formula; symmetry; theory; density of states N(E) averaged over approximately EF ± 0.2 eV [states/eV per atom]; average band velocity magnitude at EF [10⁵ m/s]; relative energy vs. the Cmmm polymorph [meV atom⁻¹]
VAl; R-3m; r²SCAN-L; 0.913; 3.105; 185.3